DFT results

| Crystal | Space group | Case | Functional | Remark | Overall reaction energy per atom removed [eV] |
|---|---|---|---|---|---|
| solid ZrO2 | P21/c | etch reaction ZrO2(s) + 4 CH3SH(g) → Zr(SCH3)4(g) + 2 H2O(g) | ωB97M-V//r²SCAN+rVV10 | only r2SCAN+rVV10 has a lab check's verdict | 3.83 |